Simulation summary

Formula & Space group & Case & Method & Result \\
\hline
hexagonal sodium beryllium sulfide Na$_2$Be$_3$S$_4$ & P$\bar{6}$m2, no. 187 & neutral S vacancy (V$_{S}$) (3-fold site), vs. pure elements, 27 atoms/cell & DFT-PBEsol & formation energy 5.20 eV \\
rhombohedral Li$_2$TaSbO$_6$ & R3, no. 146 & Ti substituting for Ta (Ti$_{Ta}$), site fraction 1/4 & DFT-PBEsol & total magnetization of the cell 0.999 μ_B; maximum atom-resolved spin moment 0.139 μ_B \\